NbAu$_{2}$ [P6/mmm], antimony on the niobium site, doped with 11.1% antimony | r2SCAN+SOC | density of states within about 0.4 eV of the Fermi level 0.455 states/eV per atom
(1 0 0)-oriented Sc$_{2}$ZrAl$_{5}$ surface [I4/mmm], 10.2 Å thin film | SevenNet-0 (machine-learned potential) | surface energy 1.31 J/m²
(11$\bar{2}$0)-oriented Hf$_{3}$C$_{2}$ surface [R$\bar{3}$m], 4.9 Å thin film | HSE06 | density of states within about 0.2 eV of the Fermi level 0.414 states/eV per atom
Nb2CoAl3 [P63/mmc] | HSE06 (remark: doubtful: it includes the strain energy of another functional's geometry) | energy of formation -0.40 eV per atom
Sc$_{2}$RuNi [P4/mmm], gold on the nickel site, site fraction 1/8 | HSE06 | density of states within about 0.4 eV of the Fermi level 0.309 states/eV per atom
Nb$_{8}$V [I4/mmm], neutral niobium vacancy (8-fold site), supercell of 27 atoms | HSEsol | density of states within about 0.4 eV of the Fermi level 1.107 states/eV per atom
SrCaSb [I4/mmm] | MACE-MPA-0 (machine-learned potential) | shear modulus (Hill average) 23.01 GPa | Young's modulus (Hill average) 56.23 GPa | elastic constant C11 58.27 GPa | elastic constant C12 20.05 GPa | elastic constant C13 17.07 GPa | elastic constant C33 80.33 GPa
TiNbAu$_{8}$ [P4/m] | WC | density of states within about 0.4 eV of the Fermi level 0.767 states/eV per atom | spin polarisation near the Fermi level 18.41 % | largest spin moment on one atom 0.415 μB
Co$_{2}$Ni$_{3}$ [I4/mmm] | PBEsol | elastic constant C13 177.5 GPa | elastic constant C33 345.6 GPa | elastic constant C44 164.4 GPa | largest spin moment on one atom 1.721 μB | Poisson's ratio (Hill average) 0.279 | longitudinal speed of sound in a polycrystal 6.528 km/s
(0 0 1)-oriented Ir$_{2}$RhAl$_{8}$ surface [Immm], 11.4 Å thin film | LDA (remark: doubtful: it includes the strain energy of another functional's geometry) | surface energy 2.03 J/m²
FrNbOBr4 [C2], S substituting for O, 1 in 5 | DSH | calculated widest gap near the Fermi level 3.842 eV | calculated gap between filled and empty levels 3.842 eV
Pd2Ge [I4/mmm], Ga substituting for Ge, 1 in 8 | HSE06 | density of states within about 0.4 eV of the Fermi level 0.352 states/eV per atom
In5GaP4Sb2 [P3m1] | r²SCAN | lattice constant a 4.272 Å | lattice constant c 21.10 Å
(0001)-oriented hcp Hf surface, 7.5 Å thin film | rSCAN (remark: doubtful: it includes the strain energy of another functional's geometry) | surface energy 1.97 J/m²
Ta2Ru3Pd3 [Pmmm], Ag substituting for Pd (next to 2 Pd, 6 Ru and 4 Ta), 1 in 12 | MACE-MPA-0 (machine-learned potential) | substitution energy 1.40 eV
Mg2Co2Ge [C2/m], Zn substituting for Ge, 1 in 6 | r²SCAN (remark: doubtful: the cell isn't fully relaxed) | density of states within about 0.4 eV of the Fermi level 0.540 states/eV per atom | spin polarisation near the Fermi level -6.32 % | net spin moment of the cell 6.26 μB | largest spin moment on one atom 1.303 μB
Y5Ru2Ga [Fmmm], Cd substituting for Ga, 1 in 4 | r2SCAN+SOC (remark: doubtful: it includes the strain energy of another functional's geometry) | substitution energy 0.54 eV
Mg$_{2}$RuCoSb$_{2}$ [C2/c], copper on the cobalt site, site fraction 1/4 | r²SCAN | substitution energy 0.07 eV
(11$\bar{2}$0)-oriented Hg$_{3}$ZnSe$_{2}$Te$_{2}$ surface [R3m], 6.6 Å thin film | r²SCAN | mean distance to the nearest neighbour 2.610 Å | distance between the film's outermost nuclei 5.062 Å | shortest distance between two atoms 2.427 Å
(11$\bar{2}$0)-oriented Mn$_{4}$NiAuN$_{2}$ surface [P$\bar{6}$m2], 5.6 Å thin film | PBEsol+DMFT | largest lasting moment of a d shell in the paramagnet 3.643 μB | largest instantaneous moment of a d shell 3.808 μB
In$_{5}$Ga$_{3}$P$_{4}$As$_{4}$ [P3m1], aluminum on the indium site (site 3 of 5), site fraction 1/15 | BEEF-vdW (remark: doubtful: it includes the strain energy of another functional's geometry) | substitution energy -0.67 eV
Ba$_{2}$AgCu [P$\bar{1}$], neutral silver vacancy, supercell size: 32 atoms, reference: pure elements | r2SCAN+SOC (remark: doubtful: it includes the strain energy of another functional's geometry) | defect formation energy 0.79 eV
TiTaNbIr [F$\bar{4}$3m], neutral titanium vacancy, supercell size: 32 atoms, reference: pure elements | r2SCAN+SOC | defect formation energy 3.75 eV
GaTaO$_{4}$ [Cmmm], sulfur on the oxygen site (next to 1 Ga and 2 Ta), site fraction 1/16 | r²SCAN | substitution energy 4.35 eV